Crystal; Case; Method; Remark; Result
a bilayer of GaSe-type GaInS2 (S-In-Ga-S from the bottom) on HfSe2 with its upper layer shifted 5/12 of the cell's long diagonal from AbC CbbC stacking; sites lettered from the bottom, anions in capitals, strained to a common lattice, AbC AccA is at 1/3; r2SCAN+rVV10; not checked against measurements; "energy relative to AbC AccA stacking 9.62 meV per unit cell; interlayer spacing between the facing atomic planes 3.169 Å; electrostatic potential step (vacuum above minus below) 373.8 mV"
antiparallel-oriented AlSe-on-PtSe₂ heterobilayer (GaSe-type AlSe), AbC-BaaB; stacking listed bottom to top, anions in uppercase, layers strained to a common in-plane lattice constant; HSE06-D3(BJ) on r2SCAN+rVV10 geometries; "not checked against measurements; sensitive to the layer spacing, which this method didn't relax"; energy relative to AbC AccA stacking 0.98 meV per unit cell
a bilayer of GaSe-type GaInS2 (S-Ga-In-S from the bottom) on SnS2 midway between AbC AccA and AbC BaaB stacking; sites lettered from the bottom, anions in capitals, strained to a common lattice; optB86b-vdW; not checked against measurements; "energy relative to AbC AccA stacking 17.56 meV per unit cell; interlayer spacing between the facing atomic planes 3.148 Å; electrostatic potential step (vacuum above minus below) -330.2 mV"
an antiparallel bilayer of GaSe-type InS on ZrSe2 with its upper layer shifted 5/6 of the cell's long diagonal from AbC CbbC stacking; sites lettered from the bottom, anions in capitals, strained to a common lattice, AbC AccA is at 1/3; r2SCAN+rVV10; not checked against measurements; "energy relative to AbC AccA stacking 52.59 meV per unit cell; interlayer spacing between the facing atomic planes 3.452 Å; electrostatic potential step (vacuum above minus below) 44.1 mV"
bilayer of GaSe-type GaInS2 (S-Ga-In-S from the bottom) on SnSe2 midway between AbC AccA and AbC BaaB stacking; stacking listed bottom to top, anions in uppercase, layers strained to a common in-plane lattice constant; optB86b-vdW; "not checked against measurements; sensitive to the choice of valence shells"; "energy relative to AbC AccA stacking 14.93 meV per unit cell; interlayer spacing between the facing atomic planes 3.196 Å"